We ran r2SCAN meta-GGA on B6Hf3In2Ta (P3m1) and found that its E_f is -0.76 eV per atom.

We ran r2SCAN meta-GGA on Ba8O24Ru7 (P-3m1) and found that its decomposition energy ΔE_d (compound minus competing phases) is -1 meV per atom.

We ran r²SCAN+rVV10 on As2CsPTh2 (P3m1) and found that its incompressibility is 53 GPa.

When Li13Nb16O32 (P-3m1) is calculated with r2SCAN meta-GGA, the density is 5.62 g/cm3, the decomposition energy ΔE_d (compound minus competing phases) is 44 meV per atom, the cohesion energy is 6.10 eV per atom and the electronic DOS g(E_F) is 0.14 per eV per atom.

When CsCu6O8 (C2/m) is calculated with r2SCAN meta-GGA, the density is 3.67 g/cm3, the decomposition energy ΔE_d (compound minus competing phases) is 137 meV per atom and the cohesion energy is 3.80 eV per atom.

We ran r²SCANh on BiSe4Sr4Y (I4/m) and found that its net magnetization is 0.00 μB per atom.

When the (102) surface of VNi2Be (P4/mmm) (no spin) is calculated with r2SCAN meta-GGA, the surface energy is 2.73 J/m^2.

When BGeLiO5Zn (Pbam) is calculated with r2SCAN meta-GGA, the G is 75 GPa and the Young's modulus (Y) is 194 GPa.